{"compound": "monoclinic WSb2S", "space_group": "C2/m, #12", "system": "(110) face, 15.6 Å film", "method": "r²SCAN+SOC", "remark": "doubtful: it includes the strain energy of another functional's geometry", "surface energy σ [J/m²]": 0.86}
{"compound": "Co3PtNi2", "space_group": "C2/m", "system": "(110) surface, 9.7 Å film", "method": "LDA", "remark": "doubtful: it includes the strain energy of another functional's geometry", "surface energy σ [J/m²]": 3.33}
{"compound": "rhombohedral ordered In0.6Al0.4Sb", "space_group": "R3m, #160", "system": "(11-20) face, 6.8 Å film", "method": "WC", "remark": "doubtful: it includes the strain energy of another functional's geometry", "surface energy σ [J/m²]": 0.53}
{"compound": "orthorhombic AuCu4", "space_group": "Immm, #71", "system": "(010) face, 3.5 Å film", "method": "BEEF-vdW", "remark": "doubtful: it includes the strain energy of another functional's geometry", "surface energy σ [J/m²]": 1.27, "lab value": "Cu0.8Au0.2 (alloy): mean surface energy = 1.16 J/m² (1123 K)"}